Calculated properties

At the TM level, a substitutional Hg impurity at the In site in SrMg$_2$PtIn (space group I4mm, no. 107) (1/5 substitution) (remark: doubtful: it includes the strain energy of another functional's geometry) shows a substitution energy E$_{sub}$ of -0.2 eV.
At the GGA-PBEsol level, Al substituting for Sn in Hf3C2Sn (space group P63/mmc) (1 in 6) (remark: doubtful) shows a substitution energy E$_{sub}$ of 0.3 eV.
According to TPSS, Bi substituting for Al (site 1 of 2) in rhombohedral Al4C3 (space group R-3m) (1 in 28) (remark: doubtful: it includes the strain energy of another functional's geometry) has a substitution energy E$_{sub}$ of 6.7 eV.
At the r²SCAN level, a substitutional Ru impurity at the Pt site in fluorite-type PtSn$_2$ (1/8 substitution) (remark: doubtful) shows a substitution energy E$_{sub}$ of 0.7 eV.
At the r²SCAN level, a substitutional In impurity at the Mg site (site 1 of 3) in CaMg$_5$As$_4$ (space group P$\bar{3}$m1, no. 164) (1/35 substitution) shows a substitution energy E$_{sub}$ of 1.7 eV.
According to optB88-vdW, Sn substituting for Al in La3Al2O7 (space group I4/mmm) (1 in 8) (remark: doubtful: it includes the strain energy of another functional's geometry) has a substitution energy E$_{sub}$ of 7.9 eV.
At the HSE06 level, a substitutional Rb impurity at the Ba site (6-fold site) in Ba$_2$Ca$_2$PBiO (space group I4mm, no. 107) (1/10 substitution) (remark: doubtful) shows a substitution energy E$_{sub}$ of 2.2 eV.
At the HSE06 level, a substitutional Ag impurity at the Na site (site 1 of 2) in Na$_2$TlSbI$_6$ (space group R3, no. 146) (1/8 substitution) (remark: doubtful: it includes the strain energy of another functional's geometry) shows a substitution energy E$_{sub}$ of 2.2 eV.
At the r²SCAN+SOC level, a substitutional Zr impurity at the Ti site (next to 6 V) in Ti$_5$V$_7$ (space group P$\bar{3}$m1, no. 164) (1/15 substitution) (remark: doubtful: it includes the strain energy of another functional's geometry) shows a substitution energy E$_{sub}$ of 0.1 eV.
According to LDA, a substitutional Cu impurity at the Al site (next to 6 Al and 8 Ru) in Ru$_2$Al$_3$ (space group I4/mmm, no. 139) (1/15 substitution) (remark: doubtful: it includes the strain energy of another functional's geometry) has a substitution energy E$_{sub}$ of 2.2 eV.
At the r²SCAN level, a substitutional O impurity at the F site (site 1 of 5) in NaHf$_2$VF$_{11}$ (space group C2/m, no. 12) (1/22 substitution) shows a substitution energy E$_{sub}$ of 0.8 eV.
According to BEEF-vdW, a substitutional Mg impurity at the Zn site in HfPd$_9$Zn$_2$ (space group P4/mmm, no. 123) (1/4 substitution) has a substitution energy E$_{sub}$ of -0.6 eV.
At the GGA-PBEsol level, Zn substituting for Pd in Y2CoPdC (space group P4/mmm) (1 in 6) shows a substitution energy E$_{sub}$ of 0.7 eV.
At the r²SCAN+rVV10 level, a substitutional Te impurity at the B site in CuBS$_2$ (space group I$\bar{4}$2d, no. 122) (1/8 substitution) shows a substitution energy E$_{sub}$ of 4.2 eV.
According to optB88-vdW, a substitutional Ga impurity at the Si site in La$_2$Ni$_2$GeSi (space group P4mm, no. 99) (1/4 substitution) (remark: doubtful: it includes the strain energy of another functional's geometry) has a substitution energy E$_{sub}$ of 0.3 eV.
At the GGA-PBEsol level, a substitutional As impurity at the P site (site 3 of 4) in Ga$_2$Al$_3$P$_4$Sb (space group Imm2, no. 44) (1/12 substitution) shows a substitution energy E$_{sub}$ of 0.2 eV.